Crystal  Symmetry  Theory  Result
C20H18O8  P-1  r2SCAN+rVV10 shifted to the HSE06 gap  n_∞ 2.15; electronic contribution to the dielectric constant 4.63; n(589 nm) 1.85; optical birefringence (λ → ∞) 0.811; birefringence at a wavelength of 589 nm 1.549; threshold energy for direct absorption of 1 per micrometer 1.36 eV
langasite-type La3Ga5SnO14  -  r2SCAN shifted to the HSE06 gap  n_∞ 1.88; electronic contribution to the dielectric constant 3.55; n(589 nm) 1.91; optical birefringence (λ → ∞) 0.016; birefringence at a wavelength of 589 nm 0.016; reciprocal dispersive power 44